First-principles data

Calculations on crystalline Ta3W on amorphous HfSiO4 with 2 O/nm² between them with r²SCAN (remark: a learned potential made the glass; this method failed its lab check) yield an EWF of 4.169 eV.

With r2SCAN with HSE06 band edges, we obtain for a-SiO2 with a CaTi overlayer (remark: a learned potential made the glass; doubtful) a Schottky barrier height for holes of 6.202 eV.

With r2SCAN+rVV10, we obtain for R-3m Bi4Se3(0001) on P-6m2 TaN(10-11) an ideal work of separation of 3.02 J/m2, a d_min (film–substrate) of 2.57 Å and a ΔΦ (Bi4Se3 relative to TaN) of 1.08 eV.

Calculations on Bi(0001) deposited on ZrO2(−111) (baddeleyite type) with r2SCAN+rVV10 with HSE06 band edges yield a Schottky barrier height for electrons of 1.57 eV.

Calculations on Al(001) on Ta2C(01−11) (anti-CdI2 structure) with r2SCAN+rVV10 yield a film–substrate separation of 1.97 Å.

Calculations on the Sr0.5Pb0.5SnO3/PbHf0.25Ti0.75O3 heterojunction, strained to PbHf0.25Ti0.75O3 (001) with a dielectric-dependent hybrid+SOC yield a valence-band offset (Sr0.5Pb0.5SnO3 minus PbHf0.25Ti0.75O3) of -0.354 eV, a calculated energy gap of Sr0.5Pb0.5SnO3 of 3.378 eV and a calculated energy gap of PbHf0.25Ti0.75O3 of 2.509 eV.

With r2SCAN+rVV10 with HSE06 band edges, we obtain for the CuZn(110)–ZrS3 monolayer interface (remark: this method failed a lab check: a barrier's change between two contacts, against spectra) a Schottky barrier height for electrons of 0.036 eV and a Schottky barrier height for holes of 1.988 eV.

With r²SCAN, we obtain for the NiAs/Ge(001) interface an interface energy of 0.97 J/m2.

Calculations on In substituting for Si at the TiN(001)/Si(001) interface (1.35×10¹⁴ per cm²) with HSE06 (remark: an idealized interface; the same calculation in r2SCAN failed its lab check) yield an E(impurity at interface) − E(impurity in bulk Si) of -1.87 eV.

With r²SCAN, we obtain for the Er/β-Ga2O3(-201) interface an interface energy of -8.48 J/m2.

Calculations on the Hf(0001)–MoTe2 monolayer interface with r2SCAN+rVV10 with HSE06 band edges (remark: this method failed a lab check: a barrier's change between two contacts, against spectra) yield a Schottky barrier height for electrons of 0.622 eV and a Schottky barrier height for holes of 0.754 eV.

Calculations on a-HfO2 with a Ta3Au overlayer with r²SCAN (remark: a learned potential made the glass) yield a Φ_m,vac (separated metal slab) of 4.113 eV and a work of separation with slabs frozen at the interface geometry of 2.367 J/m2.